formula	system	functional	result
gaseous c-C5HF7	name: 1,3,3,4,4,5,5-heptafluorocyclopentene	ωB97X-D3(BJ)	shortest C-C bond length 1.332 Å; longest C-C bond length 1.562 Å; C-H bond length 1.090 Å; shortest C-F bond length 1.321 Å; longest C-F bond length 1.355 Å
gaseous nPr	name: propyl radical	ωB97X-D3(BJ)	shortest C-C bond length 1.488 Å; longest C-C bond length 1.528 Å; shortest C-H bond length 1.083 Å; longest C-H bond length 1.102 Å
gaseous iBu⁻	singlet, anion of: isobutyl radical	ωB97X-D3(BJ)	shortest C-C bond length 1.525 Å; longest C-C bond length 1.535 Å; shortest C-H bond length 1.105 Å; longest C-H bond length 1.127 Å